Calculated properties

| compound | symmetry | method | result |
|---|---|---|---|
| CoTaTe4 | Pmn21 | r²SCAN+rVV10 | mean net atomic charge of Co from Bader analysis 0.05 e; mean net atomic charge of Ta from Bader analysis 1.37 e; mean net atomic charge of Te from Bader analysis -0.36 e |
| MgFe6Sn6 | P6/mmm | r2SCAN | maximum spin moment within an atomic sphere 2.69 μ_B; stabilization energy of the best altermagnetic state over the best competing magnetic state -290 meV per magnetic atom |
| LaMg6In6 | Immm | r2SCAN | real permittivity ε′ at 633 nm -18; absorptive part ε_2 of the complex permittivity for 633 nm light 29 |
| CsLiZrCl6 | P-31c | r²SCAN+rVV10 | electric field gradient V_zz at Cl 5.50 ×10²¹ V/m²; η_Q(Cl) 0.21; size of the Cl NMR quadrupolar coupling C_Q 10.9 MHz; frequency of the uppermost Cl NQR line 5.47 MHz |
| Fr2CaZn3F12 | R-3m | r2SCAN | electronic density of states at the Fermi level N(E_F) 0.28 per eV per atom |
| CsSb2F7 | C2/c | r²SCAN shifted to the HSE06 gap | n(0) 1.62; high-frequency dielectric constant ε_∞ 2.62; RI at 589 nm 1.64; optical birefringence (λ → ∞) 0.066; birefringence at a wavelength of 589 nm 0.072; V_d 41 |
| C8H8B2F4 | P21/c | r²SCAN+rVV10 | energy offset between the first and second valence bands 0.00 eV |
| Pa2Np2S7 | Cm | r2SCAN | per-atom electron population of the occupied S(3p) states 4.4; VBM-referenced center of mass of the occupied S 3p partial DOS -3.65 eV |
| Ti2Pd3Au | P4mm | r2SCAN | volume per atom 15.6 Å^3/atom |
| LiAl5Se8 | P-42m | r²SCAN+rVV10 | average electron effective mass 0.43 mₑ |
| Y2CuGa | P4/mmm | r2SCAN | per-atom electron population of the occupied Ga(4p) states 2.3; normalized first moment of the occupied Ga 4p projected density of states about E_F -1.90 eV |
| K4BeAs2 | R-3m | r²SCAN+rVV10 | bulk modulus 18 GPa |